Calculated properties

When *Ru(CH₃)Cl(CO)₃ + *H → *RuCl(CO)₃ + *CH₄ on Ru(0001) is calculated with harmonic transition-state theory on r2SCAN+rVV10//rev-vdW-DF2 (remark: the same calculation in rev-vdW-DF2 missed its lab check on barriers; a much lower path may exist), the log10 of the forward rate constant in s⁻¹ at 200 °C, per site at unit coverages is -1.3, the log10 of the forward rate constant in s⁻¹ at 300 °C, per site at unit coverages is 1.3, the log10 of the forward rate constant in s⁻¹ at 400 °C, per site at unit coverages is 3.1 and the log10 of the reverse rate constant in s⁻¹ at 300 °C, per site at unit coverages is -3.0. When H adatom on Mo(110) precovered with 9.1 O atoms per nm² (1.75 nm² of surface per periodic cell) is calculated with rev-vdW-DF2 (remark: this method missed its lab check on clean surfaces; the clean surface's cell may differ in width), the adsorption energy difference from the bare surface (positive if weaker) is 0.16 eV. We ran rev-vdW-DF2 on the band of the O-H stretch of hydrogen-bonded OH bonded to two Al (one mode per cell) at the reacting site after the step O-H* + SiCl4 → O-SiCl3* + HCl on hydroxylated alpha-Al₂O₃ (0001) carrying 15.3 × 10¹⁴ bridging OH/cm² (cell covering 1.4 square nanometres) (remark: such values missed their lab check in r2SCAN+rVV10; the product may have lower forms) and found that its harmonic frequency ω is 3631 cm-1. We ran rev-vdW-DF2 on r2SCAN+rVV10 geometries on one H2O molecule in vitreous Al₃O₃N (lowest-energy site in one cell, centered 1.88 Å from the nearest atom of the pristine glass, shortest contact H–O 1.77 Å) (remark: not checked against measurements; a learned potential made the glass; bonds of the glass change; for the intact gas, which may also react with the glass) and found that its insertion energy (from the gas phase, negative when bound) is -0.04 eV. When the reaction Pt(acac)2* → Pt(CH3C(O)CHC(CH2)O)(acac)* + H* on Si-terminated PtSi(011) (axes b < a < c) (acac: acetylacetonate) is calculated with rev-vdW-DF2, the length of the breaking C-H bond in the transition state is 1.59 Å, the ν‡ (magnitude of the imaginary frequency, fixed slab) is 1138 cm-1, the Bader charge on the adsorbate in the transition state (net) is -0.64 e and the ZPE correction to the forward barrier is -0.17 eV. When the electron-induced heterolytic cleavage SiFClBr₂ → SiClBr₂⁺ + F⁻ in the gas phase is calculated with ωB97M-V//ωB97X-D3(BJ) (remark: not checked against measurements), the reaction threshold energy from thermochemistry at 0 K is 10.76 eV. We ran HSE06-D3//r2SCAN+rVV10 on CF/α-quartz SiO₂(0001), geminal silanol density 9.7 nm⁻² (coverage 0.70 per nm², reacted: CHOF (with OH from the surface, on Si)) (remark: the same calculation in r2SCAN+rVV10 missed its lab check; other products may be lower) and found that its adsorption energy of the reacted state relative to the gas-phase molecule (negative if exothermic) is -1.85 eV. When a Cu substitutional in diamond cubic elemental silicon (charge 0, spin 1/2, about Cs symmetry, nucleus: Cu with 4 Si at 2.28 to 2.37 Å, part of the defect, 2.37 Å from the atom with the most spin) is calculated with hybrid DFT (HSE06) (remark: transition-metal guests' couplings missed their lab check; not the lowest state that a search found; not HSE06's ground state; may be spin-contaminated; sensitive to the k-mesh; rough, as it's sensitive to the k-mesh; the orbital term is left out, and may be large), the axial hyperfine parameter b of copper-63 (A∥ = a_iso + 2b) is -92.0 MHz. We ran DD-r2SCAN on Ni on Ga's site in zinc-blende GaAs [F-43m] (net spin 3 μB at charge 0 and 2 μB at charge -1) (remark: such values missed their lab check) and found that its FWHM at 0 K of the luminescence from electron capture by a centre of charge 0 is 0.11 eV. We ran DFT (r2SCAN) on interstitial H in amorphous In-Ga-Zn oxide (In:Ga:Zn = 3:1:2) (168-atom sample no. 4) (remark: a learned potential made the glass; not checked against measurements; the RPA puts such levels lower in energy; the trap may ionise in a larger cell) and found that its Ec − E(+1/-1), lowest-energy site for each charge state is -0.98 eV. When an O atom (bonded to 2 In and 2 Zn at 1.94 to 2.31 Å) in amorphous InGaZnO_x (In/Ga/Zn molar ratio 2/1/2) (quenched sample no. 1, free of defects) is calculated with HSE06 on r2SCAN geometries (remark: such values missed their lab check; a learned potential made the glass), the ¹⁷O NMR quadrupolar coupling parameter C_Q is -2.10 MHz. We ran DFT (r2SCAN) on an O atom (bonded to 1 In, 1 Ga and 2 Zn; 2.81 Å from the defect) at an O vacancy holding one H (charge -1; as H on metal; the missing O was bonded to 1 Ga and 2 Zn; nearest metals Zn at 1.6 Å, Ga at 1.6 Å, Zn at 2.2 Å, Zn at 2.6 Å and In at 3.3 Å) in amorphous InGaZnO_x (In/Ga/Zn molar ratio 2/1/1) (remark: not checked against measurements; a learned potential made the glass; the structure isn't a minimum in HSE06; it may ionize in a larger cell; metals trap two of the electrons, and in HSE06 such forms are almost never as stable as charge +1; without the cell's charged background, about 0.2 eV higher per unit of positive charge; with the core hole its sign may differ) and found that its initial-state O 1s core-level binding energy shift relative to the O average in the defect-free film is -0.31 eV and its initial-state chemical shift of the O 1s XPS binding energy from the same atom's defect-free value is -0.22 eV. We ran r2SCAN on r2SCAN+rVV10 geometries on a substrate-free Hf₀.₅Zr₀.₅O₂ film with a thickness of 8 cation layers, cut parallel to the (011) plane of the polar Pca21 crystal ([001] polar axis, Hf and Zr on alternating atomic planes, HF adsorbed on both surfaces at 3 per 37 Å² each) (remark: not checked against measurements; includes the effect of the field from its faces' net charge) and found that its surface excess energy per unit area relative to the parent crystal and gaseous HF at 0 K, averaged over both sides is -0.793 J m⁻² and its E − E_ref (ref.: bulk monoclinic P21/c with isolated HF at 0 K) is -177.3 meV per cation. When the reaction O-SiH2(NEt2)* + H2O → O-SiH2(OH)* + HNEt2 (co-reactant's ligand exchange; following O-H* + SiH2(NEt2)2 → O-SiH2(NEt2)* + HNEt2; the grafted Si is bonded to one O of the surface) on OH-covered a-InGaZnO₄ with 6.9 OH nm⁻² (cell cross-section 1.16 nm² parallel to the surface) is calculated with r2SCAN+rVV10 (remark: not checked against measurements; one patch of a glass that a learned potential made), the precursor-state adsorption energy before reaction (negative = bound) is -0.84 eV, the net reaction energy including product desorption, from separated reactants to separated products is -0.35 eV, the best-site reaction energy including product desorption, from separated reactants to separated products (best of the sites found) is -0.49 eV, the reaction energy to the adsorbed product state, referenced to the separated reactants, before desorption is -1.11 eV and the E_des of the gaseous product is 0.76 eV. We ran HSE06 on r2SCAN geometries on an In atom (bonded to 5 O; 3.88 Å from the defect) at an O vacancy holding one H (charge -1; as H on metal; the missing O was bonded to 1 In, 1 Ga and 1 Zn; nearest metals Ga at 1.4 Å, In at 1.8 Å, Zn at 2.2 Å, In at 3.2 Å and Zn at 3.3 Å) in amorphous InGaZnO_x (In/Ga/Zn molar ratio 4/2/3) (remark: such values missed their lab check, which had only other elements; a learned potential made the glass; it may ionize in a larger cell; metals trap two of the electrons, and in HSE06 such forms are almost never as stable as charge +1; the sign means little, as η is near 1) and found that its ¹¹⁵In NMR quadrupolar coupling parameter C_Q is 226 MHz. When interstitial O₂ in an amorphous In–Ga–Zn oxide with atomic ratio In:Ga:Zn = 3:2:1 (site bordering a void, geometry at charge 0: spin-triplet O₂, both O atoms without metal bonds) is calculated with DD-PBE0 (remark: a learned potential made the glass; not checked against measurements, and a related check on crystals missed; one site in one model), the (0/2-) defect level below the bottom of the conduction band is 0.63 eV, the (0/-) defect level below the bottom of the conduction band is 0.96 eV and the (-/2-) defect level below the bottom of the conduction band is 0.29 eV.